Calculated properties

InGaZnO₄ quenched into the amorphous state at 3 K ps⁻¹, O atom (neighbours Zn at 1.84 Å (which has 4 O), Ga at 1.88 Å (5 O), In at 2.14 Å (6 O); 2.32 Å from the defect) at an O vacancy (charge 0; the missing O was bonded to 1 In, 1 Ga and 2 Zn; nearest metals Ga at 1.6 Å, Zn at 1.9 Å, Zn at 2.5 Å, In at 2.5 Å and Ga at 3.5 Å) by DFT-r2SCAN (remark: such values missed their lab check; a learned potential made the glass) → ¹⁷O quadrupolar coupling constant C_Q -2.81 MHz, electric-field-gradient (EFG) asymmetry η 0.68
oxygen vacancy (V_O) close to the interface between amorphous SiO₂ and amorphous InGaZnO₄, 1.3 Å into the amorphous InGaZnO4 from interface 1, total charge +2, reaction: H in the O vacancy + H on a nearby anion → the vacancy + H2 by DFT-r2SCAN (remark: one path at one site in one model; not checked against measurements) → activation energy of the forward reaction 0.43 eV, energy of the transition state relative to the final state 0.07 eV, reaction energy ΔE_r (E_FS − E_IS) 0.36 eV
ZrCp(NMe2)3 adsorbed on α-cristobalite SiO2(101) with 2.4 OSiMe3 and 2.4 OH per nm², adsorbed without dissociation, 0.61/nm² by r²SCAN+rVV10 (remark: distant slab atoms move, so it may depend on the cell's size; one of several forms of this termination) → surface distortion energy 0.06 eV, deformation energy of the adsorbate 0.04 eV, ΔE_int of the deformed adsorbate and slab -0.86 eV, ΔE_c,nl on adsorption (nonlocal dispersion term) -0.65 eV
hydroxylated m-HfO₂(1̄11) with terminal and bridging OH coverages of 2.3 and 2.3 nm⁻², Hf atom (in C9H17HfN2; bonded to 2 N and 5 C, and to 2 O of the surface) of the adsorbed product of the step O-H* + HfCp(NMe2)3 → O-Hf(C5H5)(NMe2)2* + HNMe2, surface coverage 0.76 nm⁻² by HSE06 ΔSCF on r²SCAN+rVV10 geometries (remark: not checked against measurements; the product may have lower forms; less sure for a transition metal in a compound) → ΔBE(Hf 4f7/2) relative to Hf bonded to 3 N and 5 C in HfCp(NMe2)3(g) 0.62 eV
amorphous Ta₂O₅ with 4.7×10¹⁴ OH/cm², reaction Ru(tmm)(CO)3 → Ru(tmm)(CO)2* + CO (Ru(tmm)(CO)3 = tricarbonyl(trimethylenemethane)ruthenium) at a full inhibitor layer of aniline (bound by aniline + OH* → C6H6N* + H2O; 3.9 per nm²), less one molecule per cell,, 1.27 nm² surface unit cell, gas-phase pressure of 10 Pa by transition-state theory on optB88-vdW//r²SCAN+rVV10 (remark: not checked against measurements; one patch of a glass that a learned potential made; the slab has a lower form; with estimated vibrations) → log10 of the net rate per site in s⁻¹ at 150 °C, ignoring competing reactions -14.4, log10 of the net rate per site in s⁻¹ at 250 °C, ignoring competing reactions -11.8, log10 of the net rate per site in s⁻¹ at 350 °C, ignoring competing reactions -10.0
isolated slab with 6 metal-atom layers built from bulk P42/nmc ZrO₂ in the (001) orientation, (a, b, c) = (3.6, 3.6, 5.2) Å for indexing, 2:1 F-for-O exchange on both faces, 1 O replaced per face per 26 Å² cell by PBEsol on r²SCAN+rVV10 geometries (remark: not checked against measurements; the film left that phase as it relaxed, and what it became depends on the search) → surface excess energy per unit area, averaged over the top and bottom surfaces and referenced to the crystal and free HF and H₂O at 0 K -0.140 J m-2, excess energy over the bulk monoclinic (P21/c) polymorph and free HF and H₂O molecules at 0 K 40.9 meV per cation, surface reaction energy for HF on the bare film, per O swapped for 2 F with H₂O eliminated (negative if downhill) -2.410 eV, absolute value of the vacuum-level discontinuity across the film 0.00 eV
polar orthorhombic (Pca21) Hf0.5Zr0.5O2 with Sc on 12.5% of the cation sites and compensating vacancies on 3.12% of the O sites, (001) film at 0% biaxial strain, one quasi-random Hf14Zr14Sc4O62 cell, single domain, axis 1 the long one and 3 along the polarization as counted from fluorite by DFT (LDA) (remark: not checked against measurements; the polar phase is strongly distorted; functionals disagree widely) → effective d33 of a film clamped by its substrate, along the film normal -0.17 pm/V
Σ49 (853)[-111] symmetric tilt grain boundary in bcc Mo by DFT-r2SCAN (remark: this method missed its lab check) → grain boundary energy 1.956 J m-2, area-normalised excess volume 0.23 Å
bare W(110) slab, WCl5 adsorbed on a full inhibitor layer of bis(dimethylamino)dimethylsilane (bound by SiMe2(NMe2)2 → SiC4H12N* + C2H6N*; 1.3 per nm²), 1.48 nm² supercell by r²SCAN+rVV10 (remark: it binds more strongly between the inhibitors; the adsorbed precursor is ionized, so this holds only at about one per cell) → shortest distance from the molecule's Cl to an inhibitor's H 2.61 Å, precursor W height above the top non-hydrogen atom of the undisturbed layer 2.6 Å, Bader net charge of the adsorbate -0.72 e
polar o-ZrO₂ with 3.12% of the cations replaced by Ca and 1.56% of the O sites left vacant as compensation, (001) film, 0% biaxial strain, Zr₃₁CaO₆₃ SQS cell, homogeneous polarization switching via the tetragonal phase by r²SCAN+rVV10 → mean displacement of the anion sublattice relative to the cation sublattice 0.531 Å, average dynamical charge per anion along the switching path -1.98 e
CH₃C(CH₂)OH on Al/Rh-terminated RhAl(110) by rev-vdW-DF2 → shortest interfacial C–Rh bond, adsorbate C to surface Rh 2.21 Å, shortest interfacial O–Al bond, adsorbate O to surface Al 2.10 Å, max. C-C bond length (adsorbate) 1.51 Å, adsorbate C–O bond length 1.46 Å
wet-etch step in which aqueous HF₂⁻ breaks the In-O bond of the In₂O₃ cluster model InF₂(H₂O)-OIn(OH)₂(H₂O), 3 additional explicit waters, etchant concentration 1 mol L⁻¹, via initial coordination of the entering ligand to the metal, not the lowest route located by ωB97M-V/C-PCM//B3LYP-D4 (remark: this method missed its lab check; the metal has fewer neighbors than in many solids, so may react far more easily than its film; the metal may hold too few waters; ωB97M-V's barriers on metals are below measured ones; forms with a further bridge, which can be much lower, were left out) → effective activation Gibbs energy at 25 °C (maximum rise above the lowest preceding minimum, reactants included) 62.4 kJ/mol
NH₃* + Br* → NH₂* + HBr* on the Si-terminated C49-TiSi₂(021) surface (lattice parameters a < c < b) by rev-vdW-DF2 (remark: this method missed its lab check) → E_act vs. separately adsorbed reactants 1.14 eV
Al-doped tetragonal (P42/nmc) ZrO₂ with Al on 6.25% of cation sites and compensating vacancies on 1.56% of O sites, in-plane cell vectors of the polar phase's (001) plane scaled by -1% biaxial strain, own orientation of lowest energy, one special quasi-random Zr₃₀Al₂O₆₃ cell by DFT-r2SCAN (remark: not checked against measurements) → theoretical band gap E_g (counting any defect levels) 4.33 eV
the gas-phase ligand exchange SiH2Cl2 + SiH3N(CH3)2 → SiHCl2N(CH3)2 + SiH4 by ωB97M-V//ωB97X-D3(BJ) → Eckart transmission coefficient for the highest-energy transition state at 100 °C 1.1, Eckart transmission coefficient for the highest-energy transition state at 200 °C 1, Eckart transmission coefficient for the highest-energy transition state at 300 °C 1, Eckart transmission coefficient for the highest-energy transition state at 400 °C 1
Si₀.₅Ge₀.₅(100)-(2×1) slab whose dimer atoms each carry one H, C atom (in C5H9N2, which has no bond to the surface; bonded to H, C and N; one of 2 alike) of reacted 1,3-dimethylimidazol-2-ylidene (turned into C5H9N2 (with H from the slab, with no bond to the surface)), surface coverage 0.82 nm⁻² by r²SCAN+rVV10 (remark: one random arrangement of the alloy; other products may be lower) → C–H bond length 1.08 Å, length of the C–C bond 1.35 Å, C–N bond length 1.39 Å, z coordinate relative to the highest non-hydrogen atom of the slab without adsorbate 3.0 Å